DFT results

Formula	Space group	Case	Method	Remark	HSE06 electron injection barrier from cubic SiC [eV]
CaAlTaO5	P21/c	(110) surface, against: SiC	band alignment (HSE06, as a correction to r²SCAN)	about 0.8 eV less on a face of like energy	2.19